First-principles data

Q: What does HSE06-D3(BJ)//r2SCAN+rVV10 give for the etch step (*O)3SiF + HF(g) + H2O(g) → (*O)2SiF2 + *OH + H2O(g) (HF breaking the Si-O back bond, with H2O as the proton's relay) on amorphous SiO$_2$ terminated with free OH groups at 1.4 per nm² (at the Si that starts bonded to F at 1.58, O at 1.63, O at 1.63 and O at 1.65 Å, whose 1.65 Å bond breaks, 1.45 nm² cell) (remark: not checked against measurements; one patch of a glass that a learned potential made; one site of one small amorphous model; the surface is metastable, as it has a lower form)?
A: The total binding energy of the two coadsorbed reactants relative to the free molecules and surface (negative if bound) is -1.05 eV and the net energy change from separated reactants to separated products at the best site located is -2.04 eV.